First-principles data

At the PET-OMat-S (machine-learned potential) level, Ge substituting for Sn in AgCu2Sn (P-6m2) (1 in 8) shows a substitution energy of 0.23 eV.
At the PBE level, Zr substituting for Nb in ScTaNb2Re2 (Imm2) (25% Zr) shows a density of states within about 0.4 eV of the Fermi level of 0.602 states/eV per atom.
At the PBE+D3(BJ) level, a neutral vacancy on the Mo sublattice in WMoS2Se2 (P-6m2) (biaxial ε∥ = -1.5%, (0001) plane in the ordered lattice's basis, cell size 24 atoms) shows a mean outward shift of the defect site's first shell of neighbours of -0.101 Å and a largest shift of a host atom of 0.104 Å.
According to vdW-DF-cx, In replacing W in WMoTe4 (P-6m2) (substituted fraction x = 1/4) (remark: doubtful: it includes the strain energy of another functional's geometry) has a substitution energy of 1.85 eV.
At the PBE level, a (110)-oriented BeCoNiGe surface (F-43m) (3.9 Å thin film) shows a work function of 4.70 eV.
At the r²SCAN+D3(BJ) level, a neutral vacancy on the S sublattice (site 7 of 12) in Ca4Hf3ZrS12 (Pm) (40 atoms per supercell) (remark: doubtful) shows a net spin moment of the cell of 0.375 μB and a largest spin moment on one atom of 0.136 μB.
According to SevenNet-0 (machine-learned potential), Al replacing Be (4-fold site) in CaBe2Ge2 (Cmme) (substituted fraction x = 1/12) has a substitution energy of -0.01 eV.
According to PBEsol+D3(BJ), CdMgCl4 (C2/m) (remark: doubtful) has a hole mass (harmonic mean over directions) of 1.545 m_e.